1. tetragonal Nb-In compound Nb3In (P4/mmm): OFR2 (remark: doubtful) average vF 3.074 10⁵ m/s
2. tetragonal Ba2CuTeO6 (I4/mmm): HSE calculated largest energy gap near the Fermi level 2.290 eV, calculated energy of the lowest unoccupied state relative to the highest occupied state 2.290 eV, largest local magnetic moment (spin contribution) 0.790 μ_B